Simulation summary

intermetallic IrRu (space group C2/m); MS2 (remark: doubtful: it includes the strain energy of another functional's geometry); energy of mixing from Ru and Ir in the P63/mmc structure -87.16 meV/atom